Q: What does PBEsol give for NbNiGe$_{2}$Si$_{2}$ in C2?
A: The D(E) averaged from about 0.2 eV below to about 0.2 eV above E$_{F}$ is 0.691 states/eV per atom.

Q: What does WC give for TiMo in Cmmm?
A: The D(E) averaged from about 0.2 eV below to about 0.2 eV above E$_{F}$ is 1.165 states/eV per atom and the average band velocity magnitude at E$_{F}$ is 4.554 10⁵ m/s.